DFT results

Q: What does ωB97M-V//ωB97X-D3(BJ) give for the formation of Cu(C2H5)ClI from CuCl and CH3CH2I by gas-phase oxidative addition (remark: this method missed its lab check on activation energies; a lower saddle may exist; backside and radical paths weren't searched)?
A: The activation enthalpy at 298 K relative to the separated reactants on the triplet surface is 205.5 kJ mol⁻¹.

Q: What does r2SCAN on r2SCAN+rVV10 geometries give for a Ga atom (bonded to 3 C, and to O of the surface) of intact adsorbed GaEt3 on amorphous InGaZnO4 bearing 6.9 OH groups per square nanometer (coverage 0.86 per nm²) (remark: one small patch, and a learned potential made the glass; the surface is metastable, as it has a lower form)?
A: The atoms-in-molecules (AIM) charge on Ga in the ground state is 1.32 e, the QTAIM charge of Ga in the presence of the core hole, including the hole's charge is 1.58 e and the Bader electron gain ΔN of the adsorbate in response to core ionization (overestimates the transferred charge) is 0.13.

Task: estimate the r2SCAN ΔSCF on r2SCAN+rVV10 geometries result for a C atom (in C6H17HfN2; bonded to 2 H, N and C; one of 2 alike) of the adsorbed product of the step O-Hf(NEtMe)3* + H2 → O-HfH(NEtMe)2* + HNEtMe (earlier: Hf(NEtMe)4 binds at O-H and loses NEtMe as HNEtMe) on α-cristobalite SiO2(101) with 4.9 single silanols per nm² (coverage 0.61 per nm²) (remark: not checked against measurements; the product may have lower forms).
Answer: C 1s core-level shift with respect to C bound to 2 H, N and C in gaseous TEMAH -0.22 eV, initial-state part of the C 1s shift (relative to C bonded to 2 H, N and C in gaseous Hf(NEtMe)4) 0.38 eV and final-state (screening) part of the C 1s shift (relative to C bonded to 2 H, N and C in gaseous Hf(NEtMe)4) -0.60 eV

Task: estimate the RPBE//rev-vdW-DF2 result for the surface step (CH3)3CN* + O* → CH3C(CH2)(CH3)N* + OH* on the (110) face of molybdenum (remark: not checked against measurements).
Answer: reaction energy relative to isolated adsorbed species, without coadsorbate interactions 1.10 eV

Task: estimate the r2SCAN+rVV10 result for the band of the Hf-O stretch of OH bonded to two Hf (mixed with the skeletal bend at Hf bonded to three Cl and three O; one mode per cell) at the reacting site before the step O-HfCl3* + H2O → O-HfCl2(OH)* + HCl (earlier: HfCl4 binds at O-H and loses Cl as HCl) on hydroxylated (-111) surface of monoclinic HfO2 with 2.3 terminal OH/nm² and 2.3 bridging OH/nm² (1.3 nm² cell).
Answer: mean bond distance of the stretching bonds 2.146 angstrom and axial component of the bond's Cartesian interatomic force constant 6.4 eV/Å²

Task: estimate the DD-RSH-CAM result for a W dopant on a Ga site in ordered Ga0.125Al0.875N [Cm, no. 8] (an ordered alloy).
Answer: full width at half maximum of the emission band at 300 K for electron capture at charge +2 0.68 eV

Task: estimate the ωB97M-V//ωB97X-D3(BJ) result for gaseous B(SH) (name: (sulfanyl)boron).
Answer: boron 2p content of the orbital containing the added electron in the relaxed negative ion 75 %, hydrogen 1s content of the orbital containing the added electron in the relaxed negative ion 12 %, fraction of the excess-electron orbital not spanned by the occupied free-atom shells at the anion equilibrium geometry 8 % and RMS radius of the excess-electron orbital in the relaxed anion 1.9 angstrom

Q: What does r2SCAN+rVV10 give for the band of the Si-N stretch of NH2 bonded to Si (mixed with the motion of the slab's own bonds; 3 modes per cell) at the reacting site before the step N-H* + Hf(NMe2)4 → N-Hf(NMe2)3* + HNMe2 on β-Si3N4(0001) surface terminated with 6.0 NH2 and 6.0 NH per nm² (1.5 nm² cell)?
A: The mean bond distance of the stretching bonds is 1.728 angstrom, the axial component of the bond's Cartesian interatomic force constant is 20.2 eV/Å² and the fraction of the band's vibrational character from the assigned motion is 66 %.

Task: estimate the HSE06 at r2SCAN's lattice result for F in an interstitial position adjacent to substitutional B in diamond cubic Si [Fd-3m, no. 227] (charge 0, C1 but nearly Cs symmetry, local vibrational mode: the highest of 4, mainly a stretch of Si-B).
Answer: harmonic vibrational frequency (64-site supercell, single k-point) 676 cm^-1

Q: What does harmonic transition-state theory on r2SCAN+rVV10//rev-vdW-DF2 give for the reaction Ti(CH3)(NH3)Cl3* → Ti(CH3)Cl3* + NH3* on N/Ti-terminated TiN(100) (remark: the same calculation in rev-vdW-DF2 missed its lab check on barriers; a lower minimum than the products' lies just after the saddle; only an estimate, as no saddle converged)?
A: The base-10 logarithm of the per-site reverse rate constant in s⁻¹ at 300 °C and unit coverages is 7.6.

Q: What does PBEsol (partly with r2SCAN force constants) + Boltzmann transport (3- and 4-phonon scattering) give for wurtzite InN (averaged over directions) (remark: the host's gap nearly or wholly closes in this functional; only informally compared with measurements)?
A: The κph at 300 K for monoisotopic material is 114 W/m·K.

Q: What does optB88-vdW//rev-vdW-DF2 give for the step with initial state cyclo[C(CC)CCCCHCH]* and final state CCHCHC(CC)CC* on Ru (10-11) (remark: not checked against measurements)?
A: The reaction energy relative to isolated adsorbed species, without coadsorbate interactions is -0.69 eV.

Q: What does HISS give for a vacant Ge site near the interface between a pseudomorphic Si0.75Ge0.25 layer and its Si(001) substrate (2.1 Å into the Si0.75Ge0.25 from interface 1, at a site bonded to 4 Si, Fermi level at the VBM of Si0.75Ge0.25, against Ge) (remark: one site in one model; not checked against measurements)?
A: The defect formation energy in charge state -2 is 6.21 eV.

Q: What does RPBE//rev-vdW-DF2 give for the reaction Ni(CH2CHCH2)2(g) → Ni(s) + 3 C2H2(g) + 2 H2(g) (remark: this method missed its lab check, putting depositions too far uphill)?
A: The electronic reaction energy ΔEr is 5.85 eV, the Gibbs free energy of reaction at 200 °C and 1 bar partial pressure of each gas is 2.51 eV, the Gibbs free energy of reaction at 300 °C and 1 bar partial pressure of each gas is 1.94 eV and the Gibbs free energy of reaction at 400 °C and 1 bar partial pressure of each gas is 1.36 eV.